Calculated properties

We ran TASK on interstitial H near the a-SiO₂/a-InGaZnO₄ interface (model 2) (4.0 Å from interface 2 in a-SiO₂, bonded to 1 O for q = +1 and to 1 Si for q = -1) (remark: one site in one model; one charge is only metastable; its depth differs with its charge; the same calculation in HSE06 missed its lab check) and found that its thermodynamic charge-state transition energy (+1/0) measured from the valence band top of amorphous InGaZnO₄ is 4.82 eV and its thermodynamic charge-state transition energy (+1/-1) measured from the valence band top of amorphous InGaZnO₄ is 3.40 eV.